With HSE, we obtain for a freestanding sheet of HfSn3Se2S6 (remark: doubtful: it includes the strain energy of another functional's geometry) a mixing energy relative to isostructural Sn2SeS3 and Hf2SeS3 sheets of 28.13 meV/atom.